Task: estimate the r2SCAN with hybrid band edges result for an a-TiO₂/1L-WSe₂ gate stack (remark: a learned potential made the glass; this method failed its lab check).
Answer: conduction-band offset ΔE_c (barrier for electrons) -0.404 eV and valence-band offset ΔE_v (barrier for holes) 3.302 eV

Q: What does r2SCAN with HSE06 band edges give for a Ni₂P/β-Ga₂O₃(001) stack (remark: this method failed its lab check)?
A: The Schottky barrier height for electrons is 0.90 eV and the Schottky barrier height for holes is 3.29 eV.

Q: What does r2SCAN with HSE06 band edges give for a Pd₃P/GaN(0001) stack (remark: this method failed its lab check)?
A: The Schottky barrier height for electrons is 1.15 eV and the Schottky barrier height for holes is 2.01 eV.

Task: estimate the r2SCAN+rVV10 with HSE06 band edges result for a Ni(001)/YOF(0001) stack.
Answer: Schottky barrier height for electrons 2.94 eV

Task: estimate the r2SCAN with HSE06 band edges result for a Pd₂B/4H-SiC(0001) stack (remark: this method failed its lab check).
Answer: Schottky barrier height for electrons 1.65 eV and Schottky barrier height for holes 1.49 eV

Task: estimate the r2SCAN with HSE06 band edges result for a Mo₃Os/SiGe(110) stack (remark: this method failed its lab check).
Answer: Schottky barrier height for electrons 0.76 eV and Schottky barrier height for holes 0.27 eV

Task: estimate the r2SCAN with HSE06 band edges result for a ScGe/AlP(110) stack (remark: this method failed its lab check).
Answer: Schottky barrier height for electrons 0.87 eV and Schottky barrier height for holes 1.38 eV

Q: What does r2SCAN+rVV10 with HSE06 band edges give for a CuPd(110)/layered boron nitride-type BN(0001) stack?
A: The Schottky barrier height for electrons is 3.27 eV.